Calculated properties

At the DFT (r2SCAN) level, Sb substituting for Si in Pt3Si (Pnma) (1 in 8) shows a ΔE_sub of 2.02 eV.